[DFT (r2SCAN)] CoGe₂Li₂Ni₃ (P-4m2, tetragonal): total magnetic moment per atom = 0.00 Bohr magnetons per atom
[DFT (r2SCAN)] γ-FeH₂Ti (Cmmm, orthorhombic), treated as non-magnetic: compression modulus = 209 GPa